At the DFT-r2SCAN level, an ordered alloy with Ir on 1 of 16 Cu sites in Cu in Fm$\bar{3}$m (neutral Cu$_{15}$Ir cell of space group Im-3m, uniaxial tension along [110], other stress components relaxed) shows a transverse strain along [001] at 1% tensile strain of -0.8 %, a transverse strain along [001] at 2.5% tensile strain of -2.1 %, a transverse strain along [001] at 5% tensile strain of -4.5 %, a transverse strain along [001] at 6.2% tensile strain of -5.8 %, a transverse strain along [001] at 7.5% tensile strain of -7.3 % and a transverse strain along [001] at 8.1% tensile strain of -8.0 %. At the DFT-r2SCAN level, MoSi$_{2}$ in P6$_{2}$22 (C40 phase, under uniaxial tensile stress along [0001]) (remark: treated as a metal, though r2SCAN gives it a small gap; past the first instability in r2SCAN) shows a transverse strain along [2$\bar{1}$$\bar{1}$0] at 30% tensile strain of -3.6 % and a transverse strain along [2$\bar{1}$$\bar{1}$0] at 32.5% tensile strain of -3.7 %. At the DFT-r2SCAN level, an ordered alloy with As on 1 of 16 W sites in W in Im-3m (neutral W15As cell of symmetry Pm-3m, in tension along [100], other stresses relaxed) shows a lateral strain normal to both the tensile axis and [010] at 14.2% elongation of -4.5 %, a lateral strain normal to both the tensile axis and [010] at 15% elongation of -4.8 %, a lateral strain normal to both the tensile axis and [010] at 16.2% elongation of -5.3 % and a lateral strain normal to both the tensile axis and [010] at 17.5% elongation of -5.8 %. According to DFT-r2SCAN, InAs in F$\bar{4}$3m (tensile axis [100], superimposed isotropic tension held at 2 GPa, remaining stresses relaxed, with the hydrostatically expanded crystal as the stress and strain reference) has a transverse strain along [010] at 30% tensile strain of -5.7 %, a transverse strain along [010] at 32.5% tensile strain of -6.2 %, a transverse strain along [010] at 35% tensile strain of -6.7 %, a transverse strain along [010] at 37.5% tensile strain of -7.5 % and a transverse strain along [010] at 40% tensile strain of -8.6 %. According to r2SCAN+rVV10, Sb$_{2}$Te$_{3}$ in R$\bar{3}$m (tetradymite structure, stretched along [0001] under uniaxial stress) has a lateral strain normal to both the tensile axis and [2$\bar{1}$$\bar{1}$0] at 1% elongation of -0.2 %, a lateral strain normal to both the tensile axis and [2$\bar{1}$$\bar{1}$0] at 2.5% elongation of -0.4 %, a lateral strain normal to both the tensile axis and [2$\bar{1}$$\bar{1}$0] at 5% elongation of -0.7 %, a lateral strain normal to both the tensile axis and [2$\bar{1}$$\bar{1}$0] at 7.5% elongation of -0.9 %, a lateral strain normal to both the tensile axis and [2$\bar{1}$$\bar{1}$0] at 8.8% elongation of -1.0 % and a lateral strain normal to both the tensile axis and [2$\bar{1}$$\bar{1}$0] at 10% elongation of -1.0 %. According to DFT-r2SCAN, an ordered alloy with Fe on 1 of 16 Mo sites in Mo in Im-3m (neutral Mo15Fe cell of symmetry Pm-3m, in tension along [100], other stresses relaxed) has a transverse strain along [010] at 1% tensile strain of -0.3 %, a transverse strain along [010] at 2.5% tensile strain of -0.6 %, a transverse strain along [010] at 5% tensile strain of -1.3 %, a transverse strain along [010] at 7.5% tensile strain of -1.9 %, a transverse strain along [010] at 10% tensile strain of -2.6 % and a transverse strain along [010] at 11.2% tensile strain of -3.0 %. According to DFT-r2SCAN, HfSi$_{2}$ in Cmcm (C49 structure, axes c < a < b, in tension along [100], other stresses relaxed) (remark: past the first instability in r2SCAN) has a transverse strain along [010] at 12.5% tensile strain of -3.2 %, a transverse strain along [010] at 15% tensile strain of -3.8 %, a transverse strain along [010] at 17.5% tensile strain of -4.6 %, a transverse strain along [010] at 20% tensile strain of -5.6 %, a transverse strain along [010] at 22.5% tensile strain of -7.1 % and a transverse strain along [010] at 23.8% tensile strain of -8.1 %. At the DFT-r2SCAN level, Ge3N4 in P63/m (β-Si3N4-type structure, in tension along [10-10], other stresses relaxed) shows a transverse strain along [0001] at 15% tensile strain of -1.0 %, a transverse strain along [0001] at 17.5% tensile strain of -1.0 %, a transverse strain along [0001] at 20% tensile strain of -1.0 % and a transverse strain along [0001] at 22.5% tensile strain of -1.1 %. According to DFT-r2SCAN, InP in P6$_{3}$mc (wurtzite phase, under uniaxial tensile stress in the [0001] direction) has a lateral strain normal to both the tensile axis and [2$\bar{1}$$\bar{1}$0] at 15% elongation of -1.8 %, a lateral strain normal to both the tensile axis and [2$\bar{1}$$\bar{1}$0] at 16% elongation of -1.8 %, a lateral strain normal to both the tensile axis and [2$\bar{1}$$\bar{1}$0] at 17.5% elongation of -1.8 % and a lateral strain normal to both the tensile axis and [2$\bar{1}$$\bar{1}$0] at 20% elongation of -1.6 %. According to DFT-r2SCAN, GaSb in F-43m (in tension along [100], other stresses relaxed) has a transverse strain along [010] at 30% tensile strain of -5.8 % and a transverse strain along [010] at 32.5% tensile strain of -7.0 %. At the DFT-r2SCAN level, Si$_{2}$N$_{2}$O in Cmc2$_{1}$ (sinoite, cell setting a > b > c, stretched along [100] with the remaining stresses relaxed) shows a lateral strain normal to both the tensile axis and [010] at 1% elongation of -0.1 %, a lateral strain normal to both the tensile axis and [010] at 2.5% elongation of -0.3 %, a lateral strain normal to both the tensile axis and [010] at 5% elongation of -0.7 %, a lateral strain normal to both the tensile axis and [010] at 7.5% elongation of -1.1 %, a lateral strain normal to both the tensile axis and [010] at 10% elongation of -1.4 % and a lateral strain normal to both the tensile axis and [010] at 12.5% elongation of -1.8 %. According to DFT-r2SCAN, Al$_{3}$Ni$_{2}$ in P$\bar{3}$m1 (D5₁₃, tension along [2$\bar{1}$$\bar{1}$0] with the transverse and shear stresses relaxed to zero) has a transverse strain along [01$\bar{1}$0] at 15% tensile strain of -2.6 %. According to DFT-r2SCAN, V in Im-3m (in tension along [100], other stresses relaxed) (remark: past the first instability in r2SCAN) has a transverse strain along [010] at 20% tensile strain of -6.1 %. At the DFT-r2SCAN level, AlTi$_{2}$N in P6$_{3}$/mmc (Mn+1AXn (MAX) phase, pulled along [2$\bar{1}$$\bar{1}$0], remaining stress components fully relaxed) (remark: past the first instability in r2SCAN) shows a transverse strain along [0001] at 20% tensile strain of -4.7 %, a transverse strain along [0001] at 22.5% tensile strain of -5.1 %, a transverse strain along [0001] at 25% tensile strain of -5.8 % and a transverse strain along [0001] at 26.2% tensile strain of -6.2 %. At the DFT-r2SCAN level, SiO$_{2}$ in P4$_{2}$/mnm (rutile-type structure, uniaxial tension along [100], other stresses relaxed) (remark: past the first instability in r2SCAN) shows a lateral strain normal to both the tensile axis and [010] at 12.5% elongation of -2.4 %, a lateral strain normal to both the tensile axis and [010] at 15% elongation of -2.8 %, a lateral strain normal to both the tensile axis and [010] at 17.5% elongation of -3.2 %, a lateral strain normal to both the tensile axis and [010] at 20% elongation of -3.6 %, a lateral strain normal to both the tensile axis and [010] at 22.5% elongation of -4.0 % and a lateral strain normal to both the tensile axis and [010] at 25% elongation of -4.3 %. At the DFT-PBEsol level, Co in Fm-3m (in tension along [111], other stresses relaxed) (remark: past the first instability in PBEsol) shows a lateral strain normal to both the tensile axis and [1$\bar{1}$0] at 12.5% elongation of -1.9 %, a lateral strain normal to both the tensile axis and [1$\bar{1}$0] at 15% elongation of -2.1 %, a lateral strain normal to both the tensile axis and [1$\bar{1}$0] at 17.5% elongation of -2.4 %, a lateral strain normal to both the tensile axis and [1$\bar{1}$0] at 20% elongation of -2.6 %, a lateral strain normal to both the tensile axis and [1$\bar{1}$0] at 22.5% elongation of -2.8 % and a lateral strain normal to both the tensile axis and [1$\bar{1}$0] at 25% elongation of -2.9 %.